First-principles data

reaction Si(CH3)(N(C(CH3)(NCH(CH3)2))(CH(CH3)2))* → iPr-amd* + SiCH3* on Cu(111), iPr-amd: N,N'-diisopropylacetamidinate by harmonic transition-state theory on r2SCAN+rVV10//rev-vdW-DF2 (remark: the same calculation in rev-vdW-DF2 missed its lab check on barriers) -> log10(k_f/s⁻¹) at 200 °C 7.8, log10(k_f/s⁻¹) at 300 °C 8.6, log10(k_f/s⁻¹) at 400 °C 9.1, log10 of the reverse reaction rate per site in s⁻¹ at unit coverages and 300 °C 8.3
aqueous conversion of [In(C6H4O2)2(H2O)2]⁻ (octahedral, singlet, ligand bound by 4 phenolic O) to [In(C6H4O2)2(H2O)]⁻ (square pyramidal, singlet, ligand bound by 4 phenolic O), balanced by liquid water; ligand, in any protonation state: catecholate by ωB97M-V/SMD//B3LYP-D4 with no outer waters (remark: not checked against measurements) -> standard Gibbs energy change (ΔG°, 25 °C) 8.9 kJ/mol
SH on Se's site in free-standing monolayer 1T-PtSe2 by r2SCAN+rVV10 (remark: a lower bound, as the guest's own compounds aren't counted; not checked against measurements) -> formation energy when neutral (Pt-rich, with S from α-S and H from H2 gas) 0.17 eV, formation energy when neutral (Se-rich, with S from α-S and H from H2 gas) 0.70 eV
reaction Ru(dmpd)2* + H* → Ru(dmpd)* + Hdmpd* on Ru(10-11), Hdmpd: 2,4-dimethyl-1,3-pentadiene, dmpd: 2,4-dimethylpentadienyl by optB88-vdW//rev-vdW-DF2 (remark: this method puts whole depositions too far uphill) -> reaction energy with each species adsorbed separately -3.80 eV
Si dangling bond (backed by two O and one Si) with added F near the interface of SiO2 on Si(110), 1.4 Å into the a-SiO2 from interface 1 by r²SCAN (remark: one site in one model; the site was built around H, so may be tight; a lower structure may be missing; not checked against measurements) -> ΔE_rxn for passivation (ref. molecular F2, E_F at Si midgap, neg. = exothermic) -5.84 eV, energy of passivation by HF with elimination of 1/2 H2 (E_F midway between the Si VBM and CBM, negative if exothermic) -3.03 eV
InGaZnO4 (amorphous, low density, 5.53 g/cm³), O atom (bonded to 1 In and 2 Zn; 3.01 Å from the defect) at interstitial H (charge -1; as H on metal; nearest metals Zn at 1.6 Å, In at 2.0 Å, Zn at 3.2 Å, Zn at 3.3 Å and In at 3.7 Å) by LAK on r2SCAN geometries (remark: such values missed their lab check; a learned potential made the glass; usually not the lowest form at this charge) -> ¹⁷O quadrupole coupling constant (C_Q) 3.30 MHz
Ni-doped polar orthorhombic HfO2 (Pca2₁) with Ni on 9.38% of cation sites and charge-compensating vacancies on 4.69% of O sites, 0 GPa, one Hf29Ni3O61 quasirandom supercell, lowest of the unconstrained ferroelectric switching paths found, 32 formula units by GGA-PBEsol (remark: not checked against measurements; its saddle is one of uniform reversal) -> ΔE_sw (switching barrier) 32.4 meV per formula unit
Si(111), with one OH on each top Si atom, band of the bend of OH bonded to Si (mixed with the motion of the slab's own bonds; 9 modes per cell), 1.2 nm² cell by GGA-PBEsol (remark: not checked against measurements; an idealized termination; rough, from few k-points) -> infrared band strength per cell, summed over the two in-plane axes 790 km/mol
non-crystalline SiCN hydrogenated to 21 at.% H (cell formula Si46N32C26H28), one triplet O2 molecule, most favorable site in one cell, center to nearest glass atom 2.49 Å before insertion, shortest contact after insertion 2.44 Å for O–H by r2SCAN+rVV10 (remark: not checked against measurements; the glass is a bond-switching model; the search can miss sites where the gas takes an electron or reacts; for the intact gas, which may also react with the glass) -> solution energy E_sol (gas-phase reference, negative = bound) -0.29 eV, ZPE term in the dissolution energy 0.02 eV
a-InGaO (In:Ga = 3:1), O atom (bonded to 3 In and 1 Ga; 3.43 Å from the defect) at interstitial H (charge -1; as H on metal; nearest metals Ga at 1.7 Å, In at 1.7 Å, Ga at 2.6 Å, In at 2.9 Å and In at 3.4 Å) by LAK on r2SCAN geometries (remark: such values missed their lab check; a learned potential made the glass; usually not the lowest form at this charge; includes a lasting rearrangement of the glass) -> ¹⁷O quadrupole coupling constant (C_Q) 2.28 MHz
Te(SiH3)(g) + e⁻ → Te(g) + SiH3⁻(g) by B2GP-PLYP-D3(BJ)//ωB97X-D3(BJ) (remark: not checked against measurements) -> thermodynamic threshold energy at 0 K 1.40 eV
gaseous BMe2(NCO), name: (isocyanato)dimethylborane by ωB97M-V//ωB97X-D3(BJ) (remark: the ion is at best metastable) -> contribution of carbon 2p atomic orbitals to the molecular orbital holding the excess electron in the relaxed anion 30 %, contribution of oxygen 2p atomic orbitals to the molecular orbital holding the excess electron in the relaxed anion 20 %, contribution of boron 2p atomic orbitals to the molecular orbital holding the excess electron in the relaxed anion 13 %, contribution of carbon 2s atomic orbitals to the molecular orbital holding the excess electron in the relaxed anion 12 %, contribution of nitrogen 2p atomic orbitals to the molecular orbital holding the excess electron in the relaxed anion 12 %, residual weight of the relaxed anion's extra-electron orbital after projecting out the occupied free-atom shells 10 %
SiO2 on a 4H-SiC(11-20) substrate, C atom (bonded to 3 Si at 1.79 to 1.81 Å; 0.0 Å from the defect's centre; 0.8 Å into the 4H-SiC from the interface) at a C dangling bond (backed by three Si) (charge -1; 0.8 Å into the 4H-SiC from the interface) in a stack by PBEsol ΔSCF on HSE06 geometries (remark: atoms' shifts narrowly missed their lab check; one small model of the interface) -> C 1s core-level shift relative to the same atom in the defect-free structure -2.15 eV, C 1s core-level shift in the initial-state approximation, with respect to the same atom in the absence of the defect -1.74 eV, C 1s ΔBE, final-state part (with defect minus without, same atom) -0.41 eV
parallel bilayer InSe sliding from the AbbA BccB to the AbbA CaaC configuration, +1% equibiaxial strain, bottom-up stacking notation, uppercase anions by optB86b-vdW (remark: the same calculation in r2SCAN+rVV10 missed its lab check; sensitive to the choice of valence shells) -> shear domain wall width (Frenkel-Kontorova model) 3.25 nm
TiN (Fm-3m), relaxed [111] tensile loading at a fixed hydrostatic pressure of 8 GPa, with the pressurized crystal as the stress and strain reference by r²SCAN -> [1-10] lateral strain at a longitudinal tensile strain of 15% -2.9 %, [1-10] lateral strain at a longitudinal tensile strain of 17.5% -3.3 %
gaseous RuCl3, name: ruthenium trichloride by ωB97M-V without VV10//ωB97X-D3(BJ) -> μ 0.60 D
SnS-structured monolayer SnTe, at +4% strain along the armchair axis with the other axis held, uniform polarization reversal at fixed lattice, s is the path length over all atoms by r2SCAN+rVV10 (remark: not checked against measurements) -> energy at reaction coordinate s = 0.08 Å with respect to the initial structure 7.7 meV per 4-atom cell, energy at reaction coordinate s = 0.17 Å with respect to the initial structure 26.1 meV per 4-atom cell, energy at reaction coordinate s = 0.25 Å with respect to the initial structure 44.2 meV per 4-atom cell, energy at reaction coordinate s = 0.34 Å with respect to the initial structure 58.1 meV per 4-atom cell, energy at reaction coordinate s = 0.44 Å with respect to the initial structure 61.9 meV per 4-atom cell
fcc Ir symmetric tilt Σ5 (310)/[001] GB with Si solute, Ir substitutional site, 2.3 Å off the boundary plane, 1 solute/0.94 nm² by r²SCAN (remark: this method missed its lab check) -> E_seg relative to a substitutional site in bulk Ir (negative if bound) -0.24 eV
reaction Rh(acac)(cod)* → Rh(cod)* + acac* on Rh(111) precovered with 1.3 acac per nm², 1.57 nm² cell, acac: acetylacetonate, cod: 1,5-cyclooctadiene by optB88-vdW//rev-vdW-DF2 (remark: the same calculation in rev-vdW-DF2 missed its lab check on clean surfaces' barriers) -> forward barrier E_a,fwd, referenced to the adsorbed reactant 0.40 eV, transition-state energy referenced to the vapor-phase reactant -2.14 eV
(100) surface of Si0.5Ge0.5 in the 2×1 reconstruction with one Cl at each end of every dimer, etch step (*Ge)(*Si)(*SiCl)GeCl + HCl(g) → (*Ge)(*Si)GeCl2 + *SiHCl (HCl breaking the Ge-Si dimer bond), at the Ge that starts bonded to Cl at 2.16, Si at 2.41, Si at 2.47 and Ge at 2.44 Å, whose 2.47 Å bond breaks, 1.22 nm² cell by transition-state theory on HSE06-D3(BJ)//r2SCAN+rVV10 (remark: r2SCAN+rVV10 missed its lab check on barriers; a lower path may exist; one random arrangement of the alloy) -> log₁₀ of the barrier-crossing rate (s⁻¹ per free site) from the gas phase at 25 °C and 1 Torr -26.0, log₁₀ of the barrier-crossing rate (s⁻¹ per free site) from the gas phase at 250 °C and 1 Torr -13.5, log₁₀ of the barrier-crossing rate (s⁻¹ per free site) from the gas phase at 600 °C and 1 Torr -6.7, log10 of the rate constant in s⁻¹ for reaction from the adsorbed state at 25 °C -19.6, log10 of the rate constant in s⁻¹ for reaction from the adsorbed state at 250 °C -6.2
gaseous PtF4, name: platinum tetrafluoride by ωB97M-V//ωB97X-D3(BJ) -> fluorine 2p content of the orbital vacated by vertical electron removal 50 %, platinum 5d content of the orbital vacated by vertical electron removal 49 %, RMS radius of the vertically ionized orbital 1.5 angstrom
bare W(110) surface, HfCl4 adsorbed on a full inhibitor layer of C6H6 (bound by C6H6 → C6H5* + ½ H2; 2.7 per nm²), in-plane cell area 1.48 nm² by r2SCAN+rVV10 -> shortest hafnium–carbon distance, from the molecule to an inhibitor 2.65 angstrom, vertical position of the precursor's Hf atom relative to the topmost non-hydrogen atom of the unperturbed layer, positive above 2.5 angstrom, Bader net charge of the adsorbate -0.10 e
pristine NiAl(110), intact adsorbed BuSH, coverage 1.08 × 10¹⁴ cm⁻² by r2SCAN on r2SCAN+rVV10 geometries -> work function of the adsorbate-covered surface 3.82 eV
HfZrO4 (P-1), As substituting for O, ordered alloy, 2i site coordinated by 1 Hf, 2 Zr and 1 O (mean distance 2.20 Å), elemental reservoirs by HSE (remark: not checked against measurements) -> defect formation energy E^f for a mid-gap Fermi level 7.90 eV, preferred defect charge q with the electron chemical potential at mid-gap 3 e, formation energy at the VBM for charge state +3 -0.27 eV, formation energy at the VBM for charge state +1 5.29 eV, formation energy at the VBM for charge state -1 12.40 eV
free-standing α-Al2O3(01-12) thin film (corundum, R-3c, 8 cation layers), hkl in the 4.8 × 4.8 × 13.0 Å cell setting, 2 HF/24 Å² adsorbed on each face by r2SCAN+rVV10 (remark: not checked against measurements; sensitive to the arrangement of H; the k-mesh can miss a band edge) -> ionisation energy I (mean of top and bottom faces) 9.75 eV, electron affinity χ (two-surface average) 2.59 eV, calculated E_g (counting any surface states) 7.16 eV
a-InZnO (In:Zn = 1:3), O atom (bonded to 1 In and 3 Zn; 2.66 Å from the defect) at an O vacancy holding one H (charge +1; as H on metal; the missing O was bonded to 1 In and 3 Zn; nearest metals Zn at 1.7 Å, In at 2.1 Å, Zn at 2.2 Å, Zn at 2.5 Å and Zn at 3.1 Å) by r²SCAN (remark: not checked against measurements; a learned potential made the glass; without the cell's charged background, about 0.2 eV higher per unit of positive charge; with the core hole its sign may differ) -> O 1s binding energy shift in the initial-state approximation, relative to the O mean in the pristine film 0.43 eV, O 1s binding energy shift without final-state effects, relative to the same atom in the absence of the defect 0.29 eV
Si–H bond oxidation in Si(OH)F2-H by aqueous HO2⁻, with 3 extra water molecules treated explicitly, 1 mol L⁻¹ etchant, oxidation via a multistep mechanism by ωB97M-V/SMD//B3LYP-D4 (remark: this method missed its lab check; probably too high, as this functional overestimates saddles with a long O-O bond) -> relative Gibbs energy of TS2 at 25 °C (forming H-O, breaking Si-H and O-O, transferring H, separated reactants = 0) 31.6 kJ/mol
bond scission in a free Hf(SH) molecule yielding Hf and SH by ωB97M-V//ωB97X-D3(BJ) (remark: not checked against measurements; an atom's spin-orbit lowering may be too small; the neutral has a lower form) -> bond dissociation energy at 0 K 3.76 eV
gaseous CoCp(PH3), name: (cyclopentadienyl)(phosphine)cobalt by ωB97M-V//ωB97X-D3(BJ) -> RMS radius of the excess-electron orbital in the relaxed anion 1.6 angstrom
wurtzite-structure GaN, single-domain (0001) epitaxial film, -1% in-plane biaxial strain by GGA-PBEsol (remark: not checked against measurements) -> C11 361 GPa, C12 143 GPa, C13 97 GPa, C33 403 GPa, C44 90 GPa
excess In atom in non-crystalline Al3O3N, average of the lowest-energy sites of the cells by r2SCAN+rVV10 on r2SCAN geometries (remark: not checked against measurements; a learned potential made the glass; charge or spin leaves the guest in some cells) -> transition level ε(+/0) measured from the VBM 3.61 eV
beta-Si3N4, S substituting for N, charge -2, spin 1/2, on the N site with 3 Si at a mean 1.74 Å, about C1 symmetry, nucleus: Si with 4 N at 1.71 to 1.75 Å, 3.04 Å from the atom with the most spin by DD-PBE0 on HSE06 geometries (remark: this charge is never the stable one; the isotropic part lacks core polarization) -> isotropic ²⁹Si hyperfine parameter A_iso -62.5 MHz, ²⁹Si anisotropic hyperfine parameter b (with A∥ = a + 2b) -3.26 MHz